First-principles data

Formula & System & Method & Remark & log₁₀ of the net reaction rate per surface site (s⁻¹) at 150 °C, side reactions ignored & log₁₀ of the net reaction rate per surface site (s⁻¹) at 250 °C, side reactions ignored & log₁₀ of the net reaction rate per surface site (s⁻¹) at 350 °C, side reactions ignored \\
\hline
amorphous HfO2 with 6.7 OH per nm² & reaction [C2H5O]* + Hf(MeCp)2Me(OMe) → Me* + [C2H5O]Hf(MeCp)2(OMe) (Hf(MeCp)2Me(OMe) = methoxo(methyl)bis(methylcyclopentadienyl)hafnium) at a full inhibitor layer of ethanol (bound by EtOH + OH* → C2H5O* + H2O; 5.9 per nm²), 1.19 nm² cell, gas at 10 Pa & transition-state theory on rev-vdW-DF2//r²SCAN+rVV10 & not checked against measurements; a higher saddle may lie on the way; one patch of a glass that a learned potential made; with estimated vibrations & -39.0 & -32.4 & -27.8 \\